First-principles data

We ran r2SCAN meta-GGA on LaYPdCu (space group F-43m) and found that its energy of formation is -0.5 eV/atom.
We ran PET-MAD-S 1.6 (machine-learned potential) on Te₂Y (space group No. 12) and found that its volume is 31 Å³/atom.
When the (010) face of AgLa₂Mg₄Pt (space group No. 38) (6.6 Å film) is calculated with HISS, the density of states within about 0.2 eV of the Fermi level is 0.526 states/eV per atom.
We ran r2SCAN meta-GGA on the (010) face of Pb₅SSe₂Te₂ (space group No. 44) (9.3 Å film) and found that its electron affinity is 3.6 eV.
We ran r2SCAN meta-GGA on the point defect Ni_Co (site 1 of 5) in Co₅Fe₃ (space group No. 99) (1 in 20) and found that its lattice constant a is 2.819 Å, its lattice constant c is 11.36 Å, its mean distance from the doped site to its 8 nearest neighbours is 2.461 Å and its change in volume per atom is 0.008 %.
When the (001) surface of Pb2RuBiO6 (space group P21/c) (16.6 Å film) is calculated with DFT-LDA (remark: not the ground state; doubtful: it includes the strain energy of another functional's geometry), the surface energy is 1.0 J/m2.
When the (110) face of AlIrLiNb (space group No. 216) (6.5 Å film) is calculated with r2SCAN meta-GGA, the surface energy is 2.3 J/m2.
We ran MS1 on the (001) surface of Au2Ag3 (space group C2/m) (9.1 Å film) and found that its work function is 4.3 eV.
We ran PBEsol+DMFT on BiO₃V (space group No. 62) and found that its largest lasting moment of a d shell in the paramagnet is 1.938 μB and its largest instantaneous moment of a d shell is 2.139 μB.
When corundum-type O₃V₂ (space group No. 167) is calculated with PBEsol+SOC, the net moment is 0.5 μB/atom.
When a neutral Ge-on-Ga antisite (site 3 of 3) in Sr2Zn3Ga4Ge (space group P-4m2) (30-atom cell) is calculated with r2SCAN meta-GGA, the mean outward shift of the defect site's first shell of neighbours is 0.014 Å and the largest shift of a host atom is 0.028 Å.
When the (112̄0) face of C₃Nb₃Ti (space group No. 160) (7.7 Å film) is calculated with r2SCAN meta-GGA, the density of states within about 0.2 eV of the Fermi level is 0.615 states/eV per atom.
When trigonal silver fulminate (AgCNO) (space group No. 148) is calculated with HSE06 hybrid DFT, the calculated widest gap near the Fermi level is 4.239 eV and the calculated gap between filled and empty levels is 4.239 eV.
We ran DFT (PBEsol) on the point defect F_O (site 7 of 7) in CaMnO₇P₂ (space group No. 2) (1 in 28) and found that its lattice constant a is 6.508 Å, its lattice constant b is 6.575 Å, its lattice constant c is 6.597 Å, its mean distance from the doped site to its nearest neighbour is 1.608 Å and its change in volume per atom is -0.494 %.
We ran DFT-LDA on a 2D sheet of H₂O₆P₂Zr and found that its electron affinity is 2.7 eV.
We ran r²SCAN+D3(BJ) on TaTe₂ (space group No. 187) and found that its lattice constant a is 3.686 Å, its lattice constant c is 27.50 Å, its density is 8.954 g/cm³, its mean distance to the nearest neighbour is 2.790 Å and its mean spacing of the layers is 6.874 Å. As measured, TaTe2 (monoclinic, C2/m) has a density of 9.4 g/cm³ (298 K).